- C3Mo4Ta2 (C2/m): BEEF-vdW density of states within about 0.2 eV of the Fermi level 0.453 states/eV per atom
- AlB2Ni2 (Cmmm): LDA (VWN) density of states within about 0.2 eV of the Fermi level 0.242 states/eV per atom
- CdSSnTe (P2/m): AM05 density of states within about 0.2 eV of the Fermi level 0.188 states/eV per atom
- NbNi4 (R-3m): r²SCAN+rVV10 density of states within about 0.2 eV of the Fermi level 1.147 states/eV per atom, spin polarisation near the Fermi level -58.60 %, largest spin moment on one atom 0.826 μB
- C3TiV3 (R3m): r²SCAN+rVV10 density of states within about 0.2 eV of the Fermi level 0.687 states/eV per atom
- 1T-CNb2S2, +1.5% shear strain between [1-100] and [0001]: rev-vdW-DF2 density of states within about 0.2 eV of the Fermi level 0.288 states/eV per atom, energy relative to the unstrained cell 0.235 meV/atom, shear stress 0.314 GPa
- Ge2NZr6 (P-31m): OFR2 density of states within about 0.2 eV of the Fermi level 0.753 states/eV per atom
- Ag2BaSn3 (P6/mmm): optB86b-vdW density of states within about 0.2 eV of the Fermi level 0.426 states/eV per atom
- AgGa (Pm-3m): r²SCAN+SOC density of states within about 0.2 eV of the Fermi level 0.354 states/eV per atom
- MoNbS6W (Cm), on the lattice of NbWMoSe6: DFT-HSE06 density of states within about 0.2 eV of the Fermi level 0.174 states/eV per atom
- BaPdSb (P63/mmc): PBEsol+SOC density of states within about 0.2 eV of the Fermi level 0.884 states/eV per atom
- Al4Nb2Y (I4/mmm): optB88-vdW density of states within about 0.2 eV of the Fermi level 0.551 states/eV per atom
- Co6PdPt (P4/mmm), +3.6% uniaxial strain along [110]: DFT-PBEsol density of states within about 0.2 eV of the Fermi level 1.170 states/eV per atom, spin polarisation near the Fermi level -71.99 %, largest spin moment on one atom 1.790 μB, uniaxial stress, positive in tension 8.836 GPa
- Sc3NiZn2 (P4/mmm): DFT-r2SCAN density of states within about 0.2 eV of the Fermi level 0.654 states/eV per atom
- cesium thallium trichloride (CsTlCl3) (Pm-3m): DFT-r2SCAN density of states within about 0.2 eV of the Fermi level 0.193 states/eV per atom
- Ca3Ga (P4/mmm): DFT (LDA) density of states within about 0.2 eV of the Fermi level 0.850 states/eV per atom, mean Fermi velocity 3.586 10⁵ m/s, shear modulus (Hill average) 18.06 GPa, Young's modulus (Hill average) 44.65 GPa, elastic constant C11 57.77 GPa, elastic constant C12 7.64 GPa
- Al3Co3W2 (P4mm): AM05 density of states within about 0.2 eV of the Fermi level 0.816 states/eV per atom
- Co4MoRhRuTa (Amm2), +3% uniaxial strain along [100]: r²SCAN+rVV10+SOC density of states within about 0.2 eV of the Fermi level 0.734 states/eV per atom
- Fe4IrRhSi2 (P-4m2): DFT (LDA) density of states within about 0.2 eV of the Fermi level 0.583 states/eV per atom, spin polarisation near the Fermi level -30.30 %, largest spin moment on one atom 2.693 μB, orbital moment of the most magnetic element 0.044 μB
- Ag8TaZr (Cmmm): DFT-PBEsol density of states within about 0.2 eV of the Fermi level 0.607 states/eV per atom
- RuNi3Ge2Si2 (Amm2), -2% uniaxial strain along [010]: SG4 density of states within about 0.2 eV of the Fermi level 0.235 states/eV per atom
- B3V2Zr2 (C2/m), +2% biaxial strain in the (010) plane, other dimensions held: DFT-PBEsol density of states within about 0.2 eV of the Fermi level 0.700 states/eV per atom, energy relative to the unstrained cell 10.68 meV/atom, mean in-plane stress, positive in tension 6.206 GPa
- dipotassium disulfide (KS) (P63/mmc), started as NiAs type: rSCAN density of states within about 0.2 eV of the Fermi level 1.164 states/eV per atom, mean Fermi velocity 2.718 10⁵ m/s
- MoPtTe4 (C2/m): rev-vdW-DF2 density of states within about 0.2 eV of the Fermi level 0.499 states/eV per atom
- AlIn2PdRh2Zr3 (Amm2), +2% biaxial strain in the (001) plane, other dimensions held: rev-vdW-DF2 density of states within about 0.2 eV of the Fermi level 0.559 states/eV per atom
- Hf4LiRu5 (P4/mmm): r²SCAN+SOC (remark: doubtful: the average over energy may be far from the value at the Fermi level itself, and can even change the other way) density of states within about 0.2 eV of the Fermi level 0.610 states/eV per atom
- SrNiGa6 (P4/mmm): DFT-PBEsol density of states within about 0.2 eV of the Fermi level 0.289 states/eV per atom, shear modulus (Hill average) 42.90 GPa, Young's modulus (Hill average) 108.2 GPa, elastic constant C11 138.0 GPa, elastic constant C12 29.82 GPa, elastic constant C13 50.08 GPa
- Cu3Pt (Pmm2): DFT-PBEsol density of states within about 0.2 eV of the Fermi level 0.364 states/eV per atom
- RhSi2Zn (P4/nmm): DFT-PBEsol density of states within about 0.2 eV of the Fermi level 0.301 states/eV per atom
- CdI2-type hafnium ditelluride: DFT (LDA) density of states within about 0.2 eV of the Fermi level 0.315 states/eV per atom, mean Fermi velocity 5.610 10⁵ m/s
- Au2GaSn2 (Cmc21), -2.4% uniaxial strain along [010]: DFT (LDA) density of states within about 0.2 eV of the Fermi level 0.260 states/eV per atom
- Mo2Se4Te2V (P3m1): optPBE-vdW density of states within about 0.2 eV of the Fermi level 0.244 states/eV per atom, spin polarisation near the Fermi level -24.14 %, largest spin moment on one atom 0.781 μB